DFT results

| crystal | space group | system | theory | remark | result |
|---|---|---|---|---|---|
| zirconium tin carbide MAX phase | - | - | r²SCAN | - | density of states at the Fermi level with spin-orbit coupling 0.39 per eV per atom |
| Al1 Cr5 Se8 | F-43m, #216 | - | r²SCAN | - | formation energy per atom -0.86 eV/atom |
| InAlSb2 | P-4m2 | - | r²SCAN+rVV10 | - | lattice vibrational free energy at 50 K 28 meV atom⁻¹; lattice vibrational free energy at 100 K 22 meV atom⁻¹; lattice vibrational free energy at 200 K -1 meV atom⁻¹; lattice vibrational free energy at 298 K -35 meV atom⁻¹; lattice vibrational free energy at 600 K -183 meV atom⁻¹; lattice vibrational free energy at 1000 K -438 meV atom⁻¹ |
| Ba1 P10 Si7 | P1, #1 | - | HSE06 + SOC | - | S_undoped(900 K) with DOS scattering -749 uV/K |
| MgTiRhAl | F-43m | at 300 K | r²SCAN | - | 100 × F_cubic/F_harmonic at classical thermal displacements 12; four-phonon scattering as a percentage of all scattering of heat-carrying phonons 4; tunnelling contribution as a percentage of thermal conductivity 2 |
| Cs1 S2 Sm1 | P6_3/mmc, #194 | negative charge carriers (e⁻) | r²SCAN + SOC | - | thermopower at 600 K for a doping level of 1e+18 cm⁻³ -612 uV/K; thermopower at 600 K for a doping level of 1e+19 cm⁻³ -414 uV/K; thermopower at 600 K for a doping level of 1e+20 cm⁻³ -222 uV/K; thermopower at 600 K for a doping level of 1e+21 cm⁻³ -70 uV/K |
| Li3GaSiO5 | Pna21 | - | r²SCAN | - | Li phonon band center 420 cm-1; Ga phonon band center 254 cm-1; Si phonon band center 582 cm-1; O phonon band center 492 cm-1 |
| Al3 Dy1 | R-3m, #166 | - | r²SCAN | - | root-mean-square displacement of Dy along one axis at 0 K 0.031 angstrom; root-mean-square displacement of Al along one axis at 0 K 0.053 angstrom |
| Ga6 Yb1 | P4/nbm, #125 | - | r²SCAN | has imaginary modes | most negative phonon frequency -55 cm-1; maximum phonon wavenumber 278 cm-1 |
| Al1 Cr1 La2 O6 | C2/m, #12 | at 600 K | r²SCAN+U | - | median phonon MFP for thermal transport 3.0 nm; median phonon group velocity (heat-carrying modes) 3.1 km s⁻¹; median relaxation time τ of the heat carriers 1.1 ps |
| Al1 Cd1 La3 S7 | P6_3, #173 | - | r²SCAN | - | energy above the convex hull 10 meV atom⁻¹; cohesive energy per atom 5.08 eV/atom; D_calc 4.59 g cm⁻³ |
| Ca1 O12 Sn4 Sr3 | Pm, #6 | at 600 K | r²SCAN | - | lattice contribution to the thermal conductivity along a within one grain of size 100 nm 2.2 W m-1 K-1; single-grain lattice thermal conductivity κl (b axis, 100 nm grain) 2.1 W m-1 K-1; phonon thermal conductivity in the c direction inside one 100 nm grain 2.1 W m-1 K-1 |